amorphous Si3N4 film surface with NH2 and NH site densities of 4.3 and 4.3 nm⁻², respectively, 2,2,6,6-tetramethyl-3,5-heptanedione (enol) adsorbed, 10 Pa gas pressure, 2.33 nm² cell by transition-state theory on rev-vdW-DF2//r2SCAN+rVV10 (remark: not checked against measurements; one patch of a glass that a learned potential made; the slab has a lower form) -> log10 of the equilibrium fractional coverage by the intact molecule, ignoring reactions (250 °C) -7.9
F_O in amorphous In-Ga-Zn-O (In:Ga:Zn = 1:3:2), oxygen position formerly bound to gallium (1.87 Å) and indium (2.07, 2.07 Å), electron chemical potential at the CBM, atomic references ½F2 and ½O2 by DFT (r2SCAN) (remark: a learned potential made the glass; not checked against measurements; one site in one model; the ion has left its site, so it's more like an interstitial near a neutral vacancy) -> formation energy (charge -1) 0.26 eV
SiCl(CH3)3(a) → Si(CH3)3(a) + Cl(a) on the W(110) facet by harmonic transition-state theory on optB88-vdW//rev-vdW-DF2 (remark: the same calculation in rev-vdW-DF2 missed its lab check on barriers) -> log10 of the forward rate constant in s⁻¹ (200 °C) 6.9, log10 of the forward rate constant in s⁻¹ (300 °C) 7.8, log10 of the forward rate constant in s⁻¹ (400 °C) 8.5, log10 of the backward rate constant in s⁻¹ (300 °C, per site at unit coverages) -1.9, log10 of the reaction probability per collision from the gas (300 °C) -2.0
isolated neutral Rb–Lu diatomic system, lowest electronic state found, relative to the separated-atom limit by scalar-relativistic r2SCAN (remark: not checked against measurements) -> interaction energy (0.8 Å apart) 545.0 eV, interaction energy (0.9 Å apart) 340.2 eV, interaction energy (1 Å apart) 218.0 eV, interaction energy (1.1 Å apart) 143.2 eV, interaction energy (1.2 Å apart) 95.32 eV, interaction energy (1.3 Å apart) 64.55 eV
gaseous TaCl4(OPh)⁺, doublet, cation of: tetrachloro(phenoxo)tantalum by ωB97X-D3(BJ) -> zero-point energy 2.733 eV
gaseous RuMe, name: methylruthenium by ωB97M-V without VV10//ωB97X-D3(BJ) -> dipole moment 2.04 D
Ru(0001) with 8.9 F/nm² on the terrace, etch step *RuF3 + *F → RuF4(g) (the Ru is an adatom, and takes F from the terrace), 1.01 nm^2 surface supercell by rev-vdW-DF2//r2SCAN+rVV10 (remark: not checked against measurements; the path was followed in a higher electronic state) -> reaction energy (to the adsorbed products, before desorption) -0.30 eV
gas-phase reaction HfCp2Cl2 + B(OH)(OSiH3)2 → Hf(OB(OSiH3)2)CpCl2 + CpH, second reactant: a molecular model of boron's hydroxyl; surface modeled: silica by transition-state theory with Eckart tunneling on ωB97M-V//ωB97X-D3(BJ) (remark: not checked against measurements; part of the path wasn't followed, so the barrier may be higher) -> log10 of the reaction probability per collision (100 °C, high-pressure limit) -16.5, log10 of the reaction probability per collision (200 °C, high-pressure limit) -14.6, log10 of the reaction probability per collision (300 °C, high-pressure limit) -13.2, log10 of the reaction probability per collision (400 °C, high-pressure limit) -12.3
gas-phase ion-pair formation e⁻ + InMe2(tBu) → InMe(tBu)⁺ + CH3⁻ + e⁻ by ωB97M-V//ωB97X-D3(BJ) (remark: not checked against measurements) -> thermochemical threshold energy at 0 K 8.29 eV
gaseous TiClBr3, name: tribromochlorotitanium by ωB97M-V without VV10//ωB97X-D3(BJ) -> dipole moment 0.14 D
gas-phase dissociation GaMe3(PH3)⁻ → GaMe2(PH3) + CH3⁻ by ωB97M-V//ωB97X-D3(BJ) (remark: not checked against measurements; the ion is at best metastable; a dipole-bound anion wouldn't show in this basis) -> dissociation energy at 0 K 2.95 eV
α-aluminium trifluoride, B interstitial by r2SCAN with HSE06 band edges (remark: a lower state may be missing; the host's gap may be too narrow) -> transition level above valence band (+1/0) 6.21 eV, transition level below conduction band (+1/0) 4.30 eV, transition level above valence band (0/-1) 8.18 eV, transition level below conduction band (0/-1) 2.34 eV